* InAs (indium monoarsenide), Co-for-In substitution, charge -1, 3 unpaired electrons: PBEsol (remark: its small supercell probably lowers the symmetry) distance between Co and its nearest As neighbour 2.35 Å, d(Co–As) for the 2nd–4th nearest As atoms 2.36 Å